With r2SCAN+rVV10, we obtain for GaEt3 adsorbed on Si(110), with one H on each top Si atom (coverage 0.80 per nm², intact) a deformation energy of the surface of 0.01 eV, a deformation energy of the adsorbate of 0.02 eV, an interaction energy of the deformed adsorbate and surface of -0.60 eV and a nonlocal dispersion term of the adsorption energy of -0.40 eV.
With harmonic transition-state theory on optB88-vdW//rev-vdW-DF2, we obtain for the reaction IrO(EtCp)* → Ir(EtCp)* + O* on Ir(100) (remark: the same calculation in rev-vdW-DF2 missed its lab check on barriers; an adsorbate's ring lies on the surface, and has nearly left its metal) a log10 of the forward rate constant in s⁻¹ (200 °C) of 6.9, a log10 of the forward rate constant in s⁻¹ (300 °C) of 7.9 and a log10 of the forward rate constant in s⁻¹ (400 °C) of 8.6.